Simulation summary

We ran r²SCAN on Al substituting for Ti at the coincidence interface of C54 TiSi₂(001) with N-terminated wurtzite AlN(000-1) (substituting on the most compressed Ti site, one solute atom per 0.79 nm², matched at 4:9 surface cells, rotated by 0.1°, AlN strained by 2.5% and 1.9%, with a the shortest axis and c the longest) (remark: not checked against measurements; an idealized interface, with no sites tried inside the AlN) and found that its energy change on moving the solute from a substitutional site in bulk TiSi₂ to the segregation site is -1.86 eV.

We ran r2SCAN on r2SCAN+rVV10 geometries on a surface Si atom (bonded to 3 N, and to O of the adsorbate; 0.3 Å below the adsorbate-free surface's top heavy atom; Si-N 1.69 to 1.72 Å, Si-adsorbate O 1.74 Å) beside reacted dicobalt hexacarbonyl tert-butylacetylene (split into C12H9Co2O6 (on N and Si) and H (on N)) on clean β-Si₃N₄(0001) surface (surface coverage 0.67 nm⁻²) (remark: the surface is metastable, as it has a lower form; other products may be lower) and found that its ground-state QTAIM charge of Si is 3.09 e and its q_Bader(Si) with the core hole (hole charge included) is 3.06 e.

We ran r2SCAN with a full core hole on an O atom (neighbours In at 2.04 Å (which has 5 O), In at 2.07 Å (4 O), In at 2.25 Å (4 O); 3.54 Å from the defect) at an O vacancy (charge 0; the missing O was bonded to 2 In and 1 Ga; nearest metals In at 1.8 Å, In at 2.3 Å, Ga at 2.6 Å, Ga at 3.0 Å and Ga at 3.3 Å) in non-crystalline In–Ga–Zn oxide with [In]:[Ga]:[Zn] = 3:2:1 (remark: such values missed their lab check; a learned potential made the glass; it may ionize in a larger cell) and found that its change in oxygen K-edge X-ray absorption onset energy from that of the same atom without the defect is -1.02 eV and its E_centroid(with defect) − E_centroid(without defect) for the same atom's O K-edge absorption is -0.05 eV.

We ran transition-state theory on r2SCAN+rVV10 on a single Nb adatom on TiN(111), with a full layer of O in the places of the next N (remark: this method missed its lab check on barriers; an idealized termination) and found that its rate constant k_hop(25 °C) per path, easiest direction is 6.6e-11 s⁻¹, its rate constant k_hop(100 °C) per path, easiest direction is 2.9e-06 s⁻¹, its rate constant k_hop(250 °C) per path, easiest direction is 0.58 s⁻¹ and its rate constant k_hop(400 °C) per path, easiest direction is 500 s⁻¹.

We ran DD-RSH-CAM on iron at an interstitial site (Feᵢ) in rutile GeO₂ (remark: a lower state may be missing; a further charge may be stable; this method missed its lab check) and found that its maximum stable charge state is 3 e and its lower limit of the stable charge states is 0.00 e.

When the recoil ejection of SiHCl from the surface of (100) face of Si₀.₅Ge₀.₅, 2×1 reconstructed and covered with one hydrogen per dimer atom, after gaining 3.3 HCl units per square nanometer (center-of-mass impulse on SiHCl along the outward normal, with its Si atom 3.49 Å below the highest atom and 2 Si-Ge bonds to the substrate, cell area 1.22 nm², T = 0 K) is calculated with r²SCAN (remark: on a coarse k-mesh that may miss the band edges), the computed E_g (slab, before recoil) is 1.85 eV.

We ran DD-PBE0 on HSE06 geometries on substitutional scandium on the aluminum site adjacent to substitutional zirconium on the aluminum site (ScAl–ZrAl) in wurtzite AlN (charge 0, spin 1/2, about C1 symmetry, nucleus: Al with 4 N at 1.86 to 1.91 Å, 3.08 Å from the atom with the most spin) and found that its ²⁷Al C_Q is 3.39 MHz and its net spin within the atom's Voronoi cell is 0.071 electrons.

When substitutional carbon on the oxygen site adjacent to substitutional fluorine on the oxygen site (CO–FO) in bixbyite In₂O₃ (charge 0, spin 1/2, about C1 symmetry, nucleus: In with 5 O at 2.18 to 2.21 Å and 1 C at 2.33 Å, 2.33 Å from the atom with the most spin) is calculated with PBEsol on HSE06 geometries (remark: this charge is never the stable one; the isotropic part lacks core polarization), the ¹¹⁵In isotropic hyperfine constant is 302 MHz and the axial hyperfine parameter b for indium-115 (with A∥ = a + 2b) is 31.7 MHz.

When layered hexagonal (held flat) Zn0.67Mg0.33O with Ca on 8.33% of the cation sites (stress-free, one quasi-random Zn28Mg16Ca4O48 cell) is calculated with r2SCAN+rVV10, the O effective coordination number is 4.6 and the mean bond distance of O to its bonded neighbours is 2.052 Å.

We ran r²SCAN on an In atom (with a share of the trapped electrons; neighbours O at 2.16, 2.19, 2.48 and 2.56 Å; nearest metal Ga at 2.61 Å; 1.82 Å from the defect) at an O vacancy with one H 3.2 Å away (charge -1; as H on metal; the missing O was bonded to 3 Ga; the metals nearest to the vacant site are Ga at 1.6 Å, In at 1.8 Å, Ga at 2.1 Å, Ga at 3.1 Å and Ga at 3.4 Å) in amorphous indium gallium oxide with an atomic In:Ga ratio of 1:5 (remark: not checked against measurements; a learned potential made the glass; metals trap two of the electrons, and in HSE06 such forms are almost never as stable as charge +1; without the cell's charged background, about 0.2 eV higher per unit of positive charge; with the core hole its sign may differ) and found that its initial-state contribution to the In 1s binding energy shift from the average over In atoms in the defect-free film is 0.03 eV and its initial-state contribution to the In 1s binding energy shift, referenced to the same atom with no defect present is -0.29 eV.

We ran RPBE//r2SCAN+rVV10 on the removal of one surface atom as Nb(g) on S/Nb(110) with 6.5 S atoms nm⁻² adsorbed on the originally clean surface (0.92 nm² slab cell) (remark: not checked against measurements; an upper bound) and found that its energy required for removal at the least strongly held site found, any ligands being taken from the surface is 7.01 eV.

We ran r²SCAN on an In atom (bonded to 6 O; 3.57 Å from the defect) at an O vacancy (charge +2; the missing O was bonded to 1 In and 2 Ga; nearest metals Ga at 2.1 Å, Ga at 2.2 Å, In at 2.8 Å, In at 3.4 Å and In at 3.5 Å) in non-crystalline In–Ga–Zn oxide with [In]:[Ga]:[Zn] = 3:1:1 (remark: not checked against measurements; a learned potential made the glass; without the cell's charged background, about 0.2 eV higher per unit of positive charge; with the core hole its sign may differ) and found that its initial-state contribution to the In 1s binding energy shift from the average over In atoms in the defect-free film is 0.17 eV and its initial-state contribution to the In 1s binding energy shift, referenced to the same atom with no defect present is 0.21 eV.

When the reaction Mo(NH3)Cp2* → Mo(NH2)Cp2* + H* on Mo/N-terminated β-Mo2N(001) is calculated with harmonic transition-state theory on RPBE//rev-vdW-DF2 (remark: an adsorbate's ring lies on the surface, and has nearly left its metal), the log₁₀ of the forward rate constant k_f (s⁻¹) at 200 °C is 3.4, the log₁₀ of the forward rate constant k_f (s⁻¹) at 300 °C is 4.9, the log₁₀ of the forward rate constant k_f (s⁻¹) at 400 °C is 5.9 and the log10 of the backward rate constant in site⁻¹ s⁻¹ at 300 °C and unit coverages is -3.1.

When a regular As-As bond with added H near the interface of Al2O3 on As-terminated GaAs(001) (1.0 Å into the GaAs from interface 1, the upper As-terminated (001) face of GaAs against Al2O3) is calculated with HSE (remark: one site in one model; this method missed its lab check), the Fermi contact coupling of 75As at the atom carrying the most spin, charge state 0 is 95.5 MHz.

When V_O near the HfSiO₄/Si(001) interface (7.1 Å into the amorphous HfSiO4 from interface 1, the upper (001) face of Si against HfSiO4, at a site bonded to 2 Hf + 1 Si, Fermi level at the VBM of Si, against O2 molecules) is calculated with HSE (remark: one site in one model; not checked against measurements), the defect formation energy in charge state +1 is 5.99 eV and the defect formation energy in charge state 0 is 6.14 eV.

We ran r²SCAN on iron at an interstitial site (Feᵢ) in W₂C [No. 162] (remark: not checked against measurements) and found that its solution energy of Fe relative to bulk Fe is 3.58 eV.

We ran PBEsol ΔSCF on r2SCAN+rVV10 geometries on a Co atom (bonded to 7 C, and to Ga of the surface) of intact adsorbed CoCp(CO)2 on GaN(10-10) (clean surface) (surface coverage 1.01 nm⁻²) (remark: not checked against measurements; less sure for a transition metal in a compound) and found that its ΔE_B(Co 2p3/2) w.r.t. Co bonded to 7 C in gas-phase CpCo(CO)2 is -1.02 eV.

We ran PBEsol on HSE06 geometries on substitutional gallium on the hafnium site adjacent to a vacant oxygen site (GaHf–VO) in ordered Hf₀.₅Zr₀.₅O₂ [No. 7] (polar orthorhombic phase, Hf and Zr in alternate (001) planes, charge +2, spin 1/2, on the O site with 2 Hf and 1 Zr at a mean 2.11 Å, about C1 symmetry, nucleus: Ga with 5 O at 1.88 to 2.12 Å, part of the defect, 2.01 Å from the atom with the most spin) and found that its net spin within the atom's Voronoi cell is -0.008 electrons.

When a substitutional indium impurity adjacent to a substitutional selenium impurity (InSi–SeSi) in diamond cubic Si (charge 0, spin 1/2, about C3v symmetry, nucleus: Si with 4 Si at 2.36 Å, 4.49 Å from the atom with the most spin, mean of 3 alike) is calculated with DD-PBE0 on HSE06 geometries (remark: probably depends on the cell's size; the isotropic part lacks core polarization), the ²⁹Si isotropic hyperfine coupling constant is -9.97 MHz and the axial component b of the ²⁹Si hyperfine tensor (A∥ = a + 2b) is 0.04 MHz.

When the etch step *AuF + *F → AuF2(g) (the Au is an adatom, and takes F from the terrace) on Au(111) bearing 3.4 terrace F per nm² (1.16 nm² slab cell) is calculated with RPBE//r2SCAN+rVV10 (remark: not checked against measurements), the ΔE_rxn before desorption of the products is -0.58 eV.

We ran optB88-vdW//rev-vdW-DF2 on the dissociation of adsorbed CH₃C(O)₂CHC(CH₃)O into adsorbed acetylacetonate and adsorbed O on Ir(100) (acac: acetylacetonate) (remark: the same calculation in rev-vdW-DF2 missed its lab check) and found that its reaction barrier measured from the adsorbed reactant is 0.10 eV.

When an m-Hf₀.₅Zr₀.₅O₂ (-111) slab in vacuum (P21/c, 6 cation layers) (Hf and Zr in alternate planes, bare, doped with 1 La for Hf and 1 F for O per 44 Å² cell, dopants in the second cation layer) is calculated with LDA on r2SCAN+rVV10 geometries (remark: the same calculation in r2SCAN+rVV10 missed its lab check), the segregation energy relative to the film center (negative if favorable) is -0.060 eV per La.

When a Zn atom (bonded to 4 O at 1.91 to 2.03 Å) in amorphous In-Zn oxide (In:Zn = 1:2) (defect-free, quenched sample 3) is calculated with r²SCAN (remark: such values missed their lab check; a learned potential made the glass), the ⁶⁷Zn quadrupole coupling constant (C_Q) is 19.9 MHz and the quadrupole asymmetry parameter η is 0.82.

We ran unimolecular rate theory on CCSD(T)//PBE0-D3(BJ) on gaseous PtI2 (10 Pa in 100 Pa of N2) (remark: the same calculation in ωB97M-V missed its lab check on main-group rates; a large T1 diagnostic; the program warned about an electronic state; spin-orbit coupling is treated only roughly) and found that its upper bound on the total one-step unimolecular decomposition rate constant, as log10(k/s⁻¹), at 100 °C is -20.9, its upper bound on the total one-step unimolecular decomposition rate constant, as log10(k/s⁻¹), at 200 °C is -14.3, its upper bound on the total one-step unimolecular decomposition rate constant, as log10(k/s⁻¹), at 300 °C is -10.1 and its upper bound on the total one-step unimolecular decomposition rate constant, as log10(k/s⁻¹), at 400 °C is -7.2.

When an O atom (bonded to 3 In; 2.57 Å from the defect) at an O vacancy holding one H (charge -1; as H on metal; the missing O was bonded to 3 In; nearest metals In at 1.7 Å, In at 2.0 Å, In at 2.3 Å, In at 2.9 Å and Zn at 3.4 Å) in amorphous indium zinc oxide with an atomic In:Zn ratio of 5:1 is calculated with r²SCAN (remark: not checked against measurements; a learned potential made the glass; the structure isn't a minimum in HSE06; it may ionize in a larger cell; metals trap two of the electrons, and in HSE06 such forms are almost never as stable as charge +1; without the cell's charged background, about 0.2 eV higher per unit of positive charge; with the core hole its sign may differ), the initial-state contribution to the O 1s binding energy shift from the average over O atoms in the defect-free film is -0.45 eV and the initial-state contribution to the O 1s binding energy shift, referenced to the same atom with no defect present is -0.02 eV.

When (H₂)_i in a-GaZnO (Ga:Zn = 2:1) (mean across sites adjacent to voids) is calculated with HISS + transition-state theory with r2SCAN prefactors (remark: a learned potential made the glass; not checked against measurements), the log10 of the per-second rate, lowest barrier, for H₂ → metal-site H + hydroxyl at charge 0 and 100 °C is 0.4.

When the reaction Si-N + HCl → Si-Cl + H-N of one molecule with one Si-N bond in silicon-rich a-SiN:H ([H] = 13 at.%, cell composition Si₅₂N₅₆H₁₆) (Si bonded to 3 N and 1 Si is attacked and N bonded to 3 Si leaves, its back bonds at 106° and 117° to the one 1.76 Å bond chosen for a low TS) is calculated with r2SCAN+rVV10 (remark: not checked against measurements; the glass is a bond-switching model), the insertion energy of the intact molecule from the gas phase to a site beside the bond in the empty glass is -0.43 eV.

We ran TASK on r2SCAN geometries on GaSb (F-43m) at 6.25% Be occupancy of the Ga site (1.1×10²¹ Be atoms per cm³) (ordered doping with neutral centers, lattice parameters constrained to undoped r2SCAN+rVV10 values, excluding spin-orbit coupling) (remark: the same calculation in HSE06 missed its lab check) and found that its optical band gap widening is 0.815 eV, its optical effective mass of the valence-band holes is 0.339 m_e and its Drude plasma frequency is 2.11 eV.

We ran HSE06+D3(BJ)//r2SCAN+rVV10 on a single Os adatom on bare MgO(100) (remark: the same calculation in r2SCAN+rVV10 missed its lab check on metal adatoms; functionals disagree on its spin) and found that its adsorption energy relative to the free atom (negative = bound) is -1.841 eV.

We ran r2SCAN on HSE06 geometries on Si on Hf's site next to a vacancy of O in HfO2 [Pca21] (charge -1, spin 1/2, on the O site with 3 Hf at a mean 2.10 Å, about C1 symmetry, nucleus: O with 3 Hf at 2.02 to 2.09 Å, 3.05 Å from the atom with the most spin) (remark: the electron may be partly the host's own; the sign means little, as η is near 1) and found that its C_Q(¹⁷O) is -0.94 MHz.

We ran HSE on La on Hf's site next to interstitial H in HfSiO4 [I41/amd] (charge +2, spin 1, about C1 symmetry, nucleus: Si with 4 O at 1.60 to 1.65 Å, 1.65 Å from the atom with the most spin) (remark: the defect's images may have set the spin's place; the isotropic part lacks core polarization) and found that its ²⁹Si HFC A_xx (principal value of smallest magnitude) is 11.4 MHz, its median-magnitude eigenvalue of A(²⁹Si) is 12.6 MHz and its silicon-29 hyperfine interaction along the principal axis of strongest coupling is 13.0 MHz.

We ran HSE06 + one-dimensional multiphonon theory on substitutional chlorine on the carbon site adjacent to hydrogen at an interstitial site (Cl_C–Hᵢ) in 4H-SiC (C(h) site, total magnetization 0 μ_B (q = 0) and 1 μ_B (q = -1)) (remark: a lower electronic state was found; the carrier changes its orbital on the way; depends on the cell's size; such values missed their lab check badly, and real capture can be far faster) and found that its direct multiphonon-emission cross section for conduction-band electron capture at 300 K, q = 0 is 1.4e-16 cm², its direct multiphonon-emission cross section for conduction-band electron capture at 150 K, q = 0 is 8.2e-17 cm², its direct multiphonon-emission cross section for conduction-band electron capture at 450 K, q = 0 is 2.1e-16 cm², its nonradiative electron capture coefficient at 300 K, direct multiphonon emission, for a center initially in charge state 0 is 2.8e-09 cm³/s and its apparent activation energy for thermally activated electron capture, from σ_n(T) near 300 K, capture at charge 0 is 0.03 eV.